Simulation summary

compound  symmetry  case  functional  computed widest band gap in the vicinity of the Fermi level [eV]  computed gap between the highest occupied and lowest unoccupied levels [eV]
AuBa2ClO2  R-3m, No. 166  neutral O vacancy defect, 42-atom cell  HSE06 hybrid DFT  2.645  2.645